1. SiMe3(NHSiMe3) adsorbed on bare bixbyite In2O3(111), coverage 0.56 per nm², intact: r2SCAN+rVV10 (remark: at best metastable, as a reacted form is lower in r2SCAN+rVV10) shortest H-bond distance r(H···O), adsorbate N-H donor 2.08 Å, largest Si-N bond length change upon adsorption 0.029 Å, largest N-H bond length change upon adsorption 0.016 Å, largest Si-C bond length change upon adsorption 0.010 Å
2. diamond (C), interstitial zinc atom (Znᵢ), in the growth that favours it most, with chemical potentials relative to the elements of 0 eV for Zn: r2SCAN with HSE06 band edges (remark: a lower state may be missing; not checked against measurements) defect formation energy at the valence band maximum (q = +1) 17.50 eV, defect formation energy at the valence band maximum (q = 0) 18.54 eV, defect formation energy at the valence band maximum (q = -2) 26.36 eV, energy of defect formation with the Fermi level at the gap centre 18.54 eV
3. amorphous SiO₂ surface at a coverage of 4.1 F atoms per nm², surface F atom (bonded to Si, and to Hf of the adsorbate; 0.1 Å above the adsorbate-free surface's top heavy atom) beside intact adsorbed Hf(MeCp)2Me(OMe), coverage 0.69 per nm²: r2SCAN on r2SCAN+rVV10 geometries (remark: one small patch, and a learned potential made the glass; the surface is metastable, as it has a lower form; partly dissociated, with a bond stretched by over 18%) ground-state q_Bader(F) -0.82 e, final-state partial charge on F from Bader analysis, including the charge of the core hole -0.04 e
4. outward diffusion of F at the Pd(111) surface, 1.7 F atoms/nm², from its most stable site 2.15 to 4.3 Å deep to that on the surface: RPBE on rescaled rev-vdW-DF2 geometries (remark: not checked against measurements; a host atom moved far off its site; the saddle leads to a state with a displaced host atom) overall activation barrier Ea (not ZPE-corrected) 0.35 eV
5. single Sn atom adsorbed on Zr(0001): RPBE (remark: the same calculation in r2SCAN+rVV10 missed its lab check on barriers; the program warned about an electronic state; the slab's magnetism may be an artefact) hopping diffusion barrier E_hop along the lowest-barrier direction 0.103 eV
6. outward diffusion of H at the Mo/Si-terminated tetragonal MoSi2(110) surface, the most weakly bound atom of an adsorbed layer of 9.3 H atoms/nm² (5 per cell), with the others left on the surface, from its most stable site 2.15 to 4.3 Å deep to that up to 2.15 Å deep: BEEF-vdW on rescaled rev-vdW-DF2 geometries (remark: not checked against measurements) overall activation barrier Ea (not ZPE-corrected) 0.43 eV
7. amorphous In-Ga-Zn oxide (In:Ga:Zn = 1:1:4), O atom (bonded to 2 In, 1 Ga and 1 Zn; 2.92 Å from the defect) at an O vacancy holding one H (charge +1; as H on metal; the missing O was bonded to 2 In and 2 Zn; nearest metals In at 1.9 Å, Zn at 2.0 Å, Zn at 2.2 Å, In at 3.0 Å and Ga at 3.0 Å): LAK on r2SCAN geometries (remark: such values missed their lab check; a learned potential made the glass) ¹⁷O quadrupole coupling C_Q (eQV_zz/h) -1.74 MHz
8. monoclinic HfO₂ in P2₁/c, defect pair of an indium-for-hafnium substitution and an interstitial hydrogen atom (In_Hf–Hᵢ), net spin 1 μB at charge -1 and 0 μB at charge -2, in a metastable form at charge -1: HISS (remark: one charge is never the lowest (negative U); the pair isn't bound at some charges) mass-weighted structural difference ΔQ = (Σ mi ΔR_i²)^½ between charge states -1 and -2 3.71 amu^½ Å, maximum atomic displacement between charge states -1 and -2 0.57 Å
9. the gas-phase dissociative ionization e⁻ + SbCl2(NEtMe) → SbCl2 + NEtMe⁺ (rearranged) + 2 e⁻: ωB97M-V//ωB97X-D3(BJ) (remark: not checked against measurements) reaction threshold energy from thermochemistry at 0 K 7.54 eV
10. cubic ordered In₀.₂₅Al₀.₇₅P in P4̄3m, gadolinium-for-aluminum substitution (GdAl), an ordered alloy: DFT (r2SCAN) Bader charge of the Gd atom in charge state 0 1.72 e
11. rhombohedral Ge1 Te1 in R3m, cleavage fracture on (0001) planes, polar rhombohedral structure, cut between atomic planes 2.24 Å apart, with Ge outermost on one side and Te on the other: DFT (r2SCAN) bonds cut per unit area of the cleavage plane 19.7 per nm², P-wave modulus perpendicular to the plane 30 GPa
12. thermal ALD of NiSi on Ni/Si-terminated NiSi(010) (axes b < a < c) from Ni(EtCp)2, then SiHCl3, then H2, doses: 10 Pa for 2 s then 100 Pa for 10 s then 100 Pa for 10 s, with 5 s purges: a mean-field microkinetic model on rev-vdW-DF2 (worse than guessing on published processes) (remark: this model missed its lab check; growth from the precursor alone may be false; the model has no sink for the precursor's carbon, so any that stays limits growth; some by-products' volatility is assumed; saturation is unsure, as dense layers rebuild the surface; self-limited growth, off the film's composition, with solid C favoured) net GPC (Ni, 400 °C) 0.26 atoms/nm², net GPC (Si, 400 °C) 0.10 atoms/nm²
13. cyclo[CH(SiI₂)CHCHCHCH]* dissociating to (Cp)* + SiI₂* on the silicon/titanium-terminated C54-TiSi₂(131) surface (axes a < b < c): RPBE//rev-vdW-DF2 ETS − EIS, with the adsorbed reactant as initial state 0.63 eV
14. the reaction CH3OH* → CH3O* + H* on Ir(111) precovered with 2.9 PF3 per nm², 1.03 nm² cell: RPBE//rev-vdW-DF2 (remark: not checked against measurements) ΔrE for separately adsorbed species 0.42 eV
15. a shorted capacitor of wurtzite ZnO (0001) between C-ended TaC(111) electrodes, 8 cation planes thick, rock-salt TaC strained to fit the film, abrupt single-domain model: PBEsol on r2SCAN+rVV10 geometries (remark: the same calculation in r2SCAN+rVV10 missed its lab check; carriers spilled into the film in r2SCAN+rVV10, so barriers and fields reflect a pinned band edge, not the interface; includes any change in the interface's bonding) electron barrier change ΔΦn upon polarization switching (away from the electrode minus toward it) -1.47 eV
16. monoclinic Ga1 In1 O4 Zn1 in P2/m, defect pair of antisite gallium on the zinc sublattice and a zinc vacancy defect (GaZn–VZn), with its cations ordered, net spin 1 μB at charge 0 and 0 μB at charge -1: DFT (r2SCAN) (remark: one charge is never the lowest (negative U)) mass-weighted structural difference ΔQ = (Σ mi ΔR_i²)^½ between charge states 0 and -1 1.14 amu^½ Å, maximum atomic displacement between charge states 0 and -1 0.05 Å
17. surface-fluorinated monoclinic HfO₂(1̄11) (F coverage: 18.3 atoms/nm²), reaction Hf(NH2)3* + F* + NH3(g) → Hf(NH2)4* + HF(g) at a top Hf atom (originally bonded to 6 F; already out on the surface, 6.3 Å from its lattice site), in a rebuilt form of the surface, 1.31 nm² cell: HSE06-D3(BJ)//r2SCAN+rVV10 (remark: not checked against measurements; the surface has many rebuilt forms, and lower ones may exist; the surface is metastable, as it has a lower form) ligand uptake energy (negative = exothermic) 0.91 eV
18. amorphous In-Ga-O with In:Ga = 1:5, O atom (bonded to 1 In and 2 Ga; 3.20 Å from the defect) at an O vacancy (charge +2; the missing O was bonded to 3 Ga; nearest metals Ga at 1.6 Å, Ga at 2.0 Å, Ga at 2.1 Å, In at 2.9 Å and Ga at 3.6 Å): HSE06 on r2SCAN geometries (remark: such values missed their lab check; a learned potential made the glass) ¹⁷O quadrupole coupling C_Q (eQV_zz/h) 5.16 MHz
19. zero-bias MIM junction of FE Hf₀.₅Zr₀.₅O₂(001) (Pca2_1) with W(110) on both sides, 8 cation planes thick, ordered alloy, at +2% biaxial strain, bcc W strained to fit the film, abrupt single-domain model, polarization counted from cubic fluorite: LDA on r2SCAN+rVV10 geometries (remark: not checked against measurements) electric field across the film thickness (negative when opposing the polarisation) 3.4 MV/cm
20. clean hexagonal La₂O₃(0001), surface O atom (bonded to 4 La; 0.7 Å below the adsorbate-free surface's top heavy atom) beside intact adsorbed aniline, coverage 0.83 per nm²: r2SCAN ΔSCF on r2SCAN+rVV10 geometries (remark: its lab check passed, but had no case like this; the substrate's O line converged slowly) initial-state component of the O 1s binding energy shift with respect to the substrate line -0.23 eV
21. hydroxylated rutile SnO₂(110) with 4.7 terminal and 4.7 bridging OH per nm², C atom (in C2H5O; bonded to 2 H, O and C) of the adsorbed product of the step OH* + EtOH → OEt* + H2O, coverage 0.78 per nm²: HSE06 ΔSCF on r2SCAN+rVV10 geometries (remark: its lab check passed, but had no case like this; the product may have lower forms) C 1s BE (vs. E_vac of the adsorbate-free surface, one-point calibration to experiment) 291.06 eV
22. B interstitial near the amorphous SiO₂/amorphous InGaZnO₄ interface, 0.6 Å into the amorphous SiO2 from interface 2, bonded to 3 O at charge +3, bonded to 3 O at charge +1: hybrid DFT (HSE06) (remark: one site in one model; this method missed its lab check) a_iso (11B, atom with the most spin, q = +2) 513.2 MHz
23. electrode reaction [SbOF₃(OH)₂]²⁻ + 2H⁺ + 2e⁻ ⇄ [SbF₃(OH)₂]²⁻ + H₂O (aqueous): PBE0-D3(BJ)/SMD//B3LYP-D4 with 12 explicit outer waters (remark: the method's mean absolute error on like measurements is 0.19 V; a structure keeps a stray imaginary mode) standard redox potential (vs. SHE) 0.60 V
24. Si(001)-(2×1):H at −3.0% in-plane strain, neutral Ga atom on Si's site, 2.22 nm² cell: r2SCAN+rVV10 (remark: its k-points omit Γ, so the gap may be too wide) lowest unoccupied level of the slab (with Ga in the top atomic layer, without that site's H, relative to vacuum) -3.71 eV
25. Ca/Zr co-substituted wurtzite AlN with cation-site fractions of 8.33% Ca and 8.33% Zr, (0001) film at +2% biaxial strain, one quasi-random Al40Ca4Zr4N48 cell, lowest unconstrained path found for polarization reversal in 48 formula units: DFT (PBEsol) (remark: not checked against measurements) polarization reversal barrier 58.8 meV per formula unit
26. OH⁻ formation from gaseous TaCl₄(OH) by electron-induced ion-pair dissociation, leaving TaCl₄⁺: CCSD(T)//ωB97X-D3(BJ) (remark: not checked against measurements) reaction threshold energy from thermochemistry at 0 K 9.74 eV
27. intermediate in the aqueous cleavage of the Si-O bond of Si(OH)3-OH by OH⁻, 1 further explicit water, etchant at 1 mol/L, associative path; at this point: adduct: B3LYP-D4/C-PCM r(Si–O_leaving) 1.781 Å
28. 4H-SiC, defect pair of an aluminum-for-silicon substitution and a phosphorus-for-silicon substitution (AlSi–PSi), 4H polytype, charge 0, on the Si site with 4 C at 1.88 to 1.89 Å, atom: C with 1 P at 1.77 Å, 2 Si at 1.88 to 1.89 Å and 1 Al at 2.01 Å, 1.8 Å from the defect: PBEsol ΔSCF on r2SCAN geometries (remark: such values missed their lab check) C 1s XPS chemical shift vs. the equivalent site in the defect-free crystal 0.14 eV, ΔEB(C 1s) relative to the perfect-crystal C site average 0.11 eV
29. reaction Ta((CH3)3CN)(N(CH3)2)2(NH2)* → Ta((CH3)3CN)(HN(CH3)2)(N(CH3)2)(NH)* on N-terminated ε-TaN(10-11): harmonic transition-state theory on RPBE//rev-vdW-DF2 (remark: the barrier may be far too high, as the path may not begin at the reactant's lowest pose) log10 of the forward rate constant in s⁻¹ at 200 °C -0.9, log10 of the forward rate constant in s⁻¹ at 300 °C 1.5, log10 of the forward rate constant in s⁻¹ at 400 °C 3.3
30. Ga on As's site near the interface of HfO2 on GaAs(110), 3.1 Å into the GaAs from interface 1, the upper (110) face of GaAs against HfO2, at a site bonded to 4 Ga: DFT (r2SCAN) (remark: one site in one model; shallow levels aren't counted) energetically favoured charge state with EF at the top of the GaAs valence band 0.00 e, equilibrium charge state with EF at the conduction band edge of GaAs -2 e
31. Ni₆₀Al₁₅C₂₅ (amorphous), melt-quenched, begun with parallel moments: DFT (PBEsol) (remark: some light atoms bonded to each other; a learned potential made the glass) typical distance from Al to the nearest atom of the same element 2.84 Å, typical separation between each Al atom and its closest C atom 2.61 Å, typical separation between each Al atom and its closest Ni atom 2.38 Å, typical distance from C to the nearest atom of the same element 1.43 Å, typical separation between each C atom and its closest Ni atom 1.88 Å, typical distance from Ni to the nearest atom of the same element 2.43 Å
32. F-covered Si(100)-p(2×1) with all dimers doubly occupied (one F per dimer Si), C atom (in C4F5; bonded to 2 F and C; C-F 1.30 to 1.31 Å, C-C 1.34 Å) of reacted hexafluorobutadiene (split into C4F5 (on Si) and F (on Si)), coverage 0.85 per nm²: PBEsol ΔSCF on r2SCAN+rVV10 geometries (remark: not checked against measurements; other products may be lower; less sure, as electrons probably drifted into a level that the hole pulls down) C 1s binding energy minus that of C bonded to 2 F and C in gaseous C₄F₆ -0.91 eV